Computed values

OFR2 gives Lu substituting for Cr in Cr in Im-3m (1 in 32) a N(E) within ~0.4 eV of EF of 0.696 states/eV per atom.

GGA-PBEsol predicts that Mn_Au in A15 Ta₃Au (1 in every 8 substituted) has a N(E) within ~0.4 eV of EF of 1.021 states/eV per atom.